Computed values

Compound  Symmetry  System  Method  Remark  Result
Cd7Se5Te2  R3m  indium incorporated on the cadmium sublattice (In(Cd)) (site 7 of 7), substituted fraction x = 1/21  r2SCAN  -  computed widest gap near the Fermi level 0.212 eV
AlB2-type HfB2  P6/mmm  chromium incorporated on the hafnium sublattice (Cr(Hf)), dopant: Cr, 25%  r2SCAN  -  lattice constant a 3.087 Å; lattice constant c 3.399 Å; mean distance from the doped site to its 12 nearest neighbours 2.453 Å; change in volume per atom -5.144 %
NbIrCo4  F-43m  neutral iridium antisite on the cobalt site (Ir(Co)), 24 atoms per supercell, pure elements as reference  HSE06  doubtful: it includes the strain energy of another functional's geometry  formation energy -0.63 eV
HfIrRh2  P4/mmm  neutral Hf vacancy, 32-atom cell  HSE06  -  density of states within about 0.4 eV of the Fermi level 0.638 states/eV per atom
MnNiS4  C2/m  nanosheet, N = 2 layers  rVV10  -  magnetic moment 0.45 μB per atom
Sc2InN(001) surface  Cmcm  film 6.7 angstroms in thickness  HSE12  -  work function 3.23 eV
ScPtPd2  P4/mmm  neutral vacant scandium site (Va(Sc)), cell size N_atoms = 32  r2SCAN  -  density of states within about 0.4 eV of the Fermi level 0.785 states/eV per atom
NpS2  P4/nmm  -  r2SCAN  -  density of states within about 0.4 eV of the Fermi level 0.889 states/eV per atom; spin polarisation near the Fermi level 74.13 %; largest spin moment on one atom 3.665 μB
Ti3MnRh2  P4/mmm  neutral titanium antisite on the manganese site (Ti(Mn)), 24 atoms per supercell, pure elements as reference  PBEsol  -  formation energy 1.17 eV
HfSn3S5Se3  Pm  -  rVV10  without LO-TO splitting  highest zone-center phonon 308 cm⁻¹
CdZn3Te4  Pmm2  neutral Te vacancy (next to 2 Cd and 2 Zn), 32-atom cell, from the pure elements  WC  -  formation energy 2.36 eV
MgNbRuAl  F-43m  neutral ruthenium antisite on the aluminum site (Ru(Al)), cell size N_atoms = 32  optB86b-vdW  doubtful: the moment doesn't fit the electron count, so bands are partly filled on this k-mesh  net spin moment of the cell 4.096 μB; largest spin moment on one atom 1.552 μB